Simulation summary

| Compound | Symmetry | Case | Functional | Remark | Result |
|---|---|---|---|---|---|
| BaRuP(101) | P4/nmm | 11.2 Å thick layer | PBEsol+DMFT | - | maximum long-time d-shell magnetic moment in the paramagnetic phase 0.164 μB; highest instantaneous on-site magnetic moment of the d electrons 1.429 μB; quasiparticle mass enhancement 1.101 |
| Ba₂SiSe₂S₃ | Cm | - | HSE06 | doubtful: it includes the strain energy of another functional's geometry | mixing enthalpy with respect to Cm Ba₂SiSe₅ and Cm Ba₂SiS₅ -20.05 meV atom⁻¹ |
| Cs₆Sn₂BiSb₅ | P1 | - | PET-MAD-S 1.6 (machine-learned potential) | - | Voigt–Reuss–Hill shear modulus 9.34 GPa; Hill-averaged Young's modulus 23.56 GPa; maximum phonon frequency at Γ (simulation cell) 159.5 cm-1; mixing enthalpy with respect to Cm Cs₃SnSb₃ and Cm Cs₃SnBi₃ -4.399 meV atom⁻¹; VRH Poisson's ratio 0.262; polycrystalline longitudinal sound velocity 2.451 km/s |
| Lu₂SiGeO₇ | Cm | - | SevenNet-0 (machine-learned potential) | - | Voigt–Reuss–Hill shear modulus 56.93 GPa; Hill-averaged Young's modulus 150.6 GPa; maximum phonon frequency at Γ (simulation cell) 1012 cm-1; mixing enthalpy with respect to C2/m Lu₂Si₂O₇ and C2/m Lu₂Ge₂O₇ 6.186 meV atom⁻¹; VRH Poisson's ratio 0.323; polycrystalline longitudinal sound velocity 5.828 km/s |